First-principles data

With ωB97M-V/SMD//B3LYP-D4 with no outer waters, we obtain for [ZnCl$_2$(OH)(H$_2$O)]⁻ in aqueous solution (tetrahedral, spin multiplicity 1) an intrinsic atomic orbital charge on Zn of 1.46 e, a mean intrinsic atomic orbital charge per Cl ligand of -0.83 e, an intrinsic atomic orbital charge on the hydroxide ligand of -0.85 e, an intrinsic atomic orbital charge on the water ligand of 0.05 e and an intrinsic atomic orbital charge on the most positive H of 0.433 e.

With ωB97M-V/SMD//B3LYP-D4 with no outer waters, we obtain for aqueous [Zn(HO2)(H2O)5]⁺ (octahedral, singlet, ligand bound by 1 O, protonated at O; ligand, in any protonation state: peroxide) an intrinsic atomic orbital charge on Zn of 1.56 e, an intrinsic atomic orbital charge on the HO2 ligand of -0.81 e, a mean intrinsic atomic orbital charge per water ligand of 0.05 e and an intrinsic atomic orbital charge on the most positive H of 0.433 e.

Calculations on [ZnF$_2$(H$_2$O)$_4$] in aqueous solution (S = 0 state in an octahedral environment) with ωB97M-V/SMD//B3LYP-D4 with no outer waters yield an intrinsic atomic orbital charge on Zn of 1.58 e, a mean intrinsic atomic orbital charge per F ligand of -0.89 e, a mean intrinsic atomic orbital charge per water ligand of 0.05 e and an intrinsic atomic orbital charge on the most positive H of 0.426 e.

With ωB97M-V/SMD//B3LYP-D4 with no outer waters, we obtain for [Zn(C$_2$H$_4$O$_7$P$_2$)(H$_2$O)$_3$]2- in aqueous media (distorted trigonal bipyramidal, singlet, ligand bound by 2 phosphoryl O, protonated at alcohol O; ligand, in any protonation state: 1-hydroxyethane-1,1-diphosphonate) an intrinsic atomic orbital charge on Zn of 1.56 e, an intrinsic atomic orbital charge on the 1-hydroxyethane-1,1-diphosphonate ligand of -3.53 e, a mean intrinsic atomic orbital charge per water ligand of -0.01 e and an intrinsic atomic orbital charge on the most positive H of 0.438 e.

Calculations on [Zn(C$_2$O$_4$)$_2$(H$_2$O)]2- in aqueous media (trigonal bipyramidal, singlet, ligand bound by 4 carboxyl O; ligand, in any protonation state: oxalate) with ωB97M-V/SMD//B3LYP-D4 with no outer waters yield an intrinsic atomic orbital charge on Zn of 1.57 e, a mean intrinsic atomic orbital charge per oxalate ligand of -1.82 e, an intrinsic atomic orbital charge on the water ligand of 0.06 e and an intrinsic atomic orbital charge on the most positive H of 0.437 e.